Calculated properties

| Crystal | Symmetry | Method | Remark | Result |
|---|---|---|---|---|
| CuGa12Y3 | No. 123 | r2SCAN | - | Y-4d N(E_F) per eV per Y atom 0.37; Cu-3d N(E_F) per eV per Cu atom 0.086; Ga-4s N(E_F) per eV per Ga atom 0.072; Ga-4p N(E_F) per eV per Ga atom 0.19 |
| ScZr3Sn2C2 | P3m1 | r2SCAN | metallic, and in good metals electrons carry most of the heat | electronic contribution to the thermal conductivity at 300 K (Wiedemann–Franz law) 32 W/mK; Pugh's ductility index (B/G) 1.51; longitudinal speed of sound 5.99 km s⁻¹; transverse speed of sound 3.55 km s⁻¹; v_m 3.93 km s⁻¹; Debye temperature 446 K; minimum lattice contribution to the thermal conductivity 1.1 W/mK |
| CaMg14MnO16 | No. 47 | r2SCAN+U | - | energy above the convex hull 47 meV atom⁻¹; mass per unit volume 3.68 g cm⁻³ |
| IrNi5 | No. 65 | r2SCAN | - | local magnetic moment on Ir 0.76 μB |
| AuNb2Se6 | No. 12 | r2SCAN+rVV10 | - | N(E_F) including spin-orbit coupling 0.34 per eV per atom |
| CH3EuO7S | No. 78 | r2SCAN+rVV10 | - | average Bader volume of Eu 14.7 Å^3; average Bader volume of H 3.0 Å^3; average Bader volume of C 6.3 Å^3; average Bader volume of S 3.3 Å^3; average Bader volume of O 14.7 Å^3 |
| TiAl14 | P42/mnm | r2SCAN | - | optical dielectric constant (real part, 633 nm) -35; dielectric loss factor ε″ at 633 nm wavelength 41 |
| Al12Mg16Pd | No. 160 | r2SCAN | - | average net Bader charge per Mg atom 1.39 e; average net Bader charge per Pd atom -1.89 e; average net Bader charge per Al atom -1.70 e |
| GaNbO8Sr4 | No. 14 | r2SCAN | - | energy above the convex hull 0.0 meV atom⁻¹; energy of cohesion 5.79 eV per atom; mass per unit volume 5.13 g cm⁻³ |
| NiSTl | No. 14 | r2SCAN+rVV10 | - | L* (CIELAB colour) 73; color coordinate a* -3; CIELAB yellow-blue coordinate b* 2; chroma C* 3 |
| K2O7PaV2 | No. 12 | r2SCAN+U | - | average volume per atom 17.1 A^3/atom |
| Mg4Pd4Pt5 | No. 87 | r2SCAN | - | unscreened Drude plasma energy 3.88 eV; minimum unscreened plasma energy over polarizations 3.75 eV; negative of the ratio of the real to the imaginary part of the permittivity at 633 nm 0.45; absorptance averaged over the solar spectrum in the opaque limit 34 %; T_vis of a 10 nm film 22 %; bandwidth of hyperbolic dispersion 0.00 eV |